DFT results

ScNiP [Pnma], (001) surface, 10.5 Å film by WC => density of states within about 0.2 eV of the Fermi energy 0.544 states/eV per atom